Q: What does Boltzmann equation in PET-OMat, on a structure that the potential relaxed and DFT didn't give for Cu₆HfO₈ (Fm3̄m) (temperature: 300, grain: 50)?
A: The mean phonon thermal conductivity κph at 300 K and 50 nm grain size from the Boltzmann transport equation with a machine-learned interatomic potential is 3.91 W/m-K.

Q: What does Boltzmann equation in PET-OMat, on a structure that the potential relaxed and DFT didn't give for CdNiPtO₄ (Imma) (temperature: 300, grain: 50)?
A: The mean phonon thermal conductivity κph at 300 K and 50 nm grain size from the Boltzmann transport equation with a machine-learned interatomic potential is 5.58 W/m-K.

Q: What does Boltzmann equation in PET-OMat, on a structure that the potential relaxed and DFT didn't give for IrVB₂O₆ (R3̄) (temperature: 300, grain: 50)?
A: The mean phonon thermal conductivity κph at 300 K and 50 nm grain size from the Boltzmann transport equation with a machine-learned interatomic potential is 12.16 W/m-K.

Q: What does Boltzmann equation in PET-MAD, on a structure that the potential relaxed and DFT didn't give for HgCdS₂ (I4̄2d) (temperature: 300, grain: 50)?
A: The mean phonon thermal conductivity κph at 300 K and 50 nm grain size from the Boltzmann transport equation with a machine-learned interatomic potential is 0.53 W/m-K.

Q: What does Boltzmann equation in PET-MAD, on a structure that the potential relaxed and DFT didn't give for TiW₃O₈ (P6₃mc) (temperature: 300, grain: 50)?
A: The mean phonon thermal conductivity κph at 300 K and 50 nm grain size from the Boltzmann transport equation with a machine-learned interatomic potential is 4.55 W/m-K.

Task: estimate the Boltzmann equation in PET-MAD, on a structure that the potential relaxed and DFT didn't result for Cu3In2AlO6 (P63/mcm) (temperature: 300, grain: 50).
Answer: mean phonon thermal conductivity κph at 300 K and 50 nm grain size from the Boltzmann transport equation with a machine-learned interatomic potential 6.24 W/m-K

Q: What does Boltzmann equation in PET-MAD, on a structure that the potential relaxed and DFT didn't give for In7As5S3 (Cm) (temperature: 300, grain: 50)?
A: The mean phonon thermal conductivity κph at 300 K and 50 nm grain size from the Boltzmann transport equation with a machine-learned interatomic potential is 2.11 W/m-K.

Task: estimate the Boltzmann equation in PET-MAD, on a structure that the potential relaxed and DFT didn't result for Cu₃Cd₂SbO₆ (C2/m) (temperature: 300, grain: 50).
Answer: mean phonon thermal conductivity κph at 300 K and 50 nm grain size from the Boltzmann transport equation with a machine-learned interatomic potential 2.84 W/m-K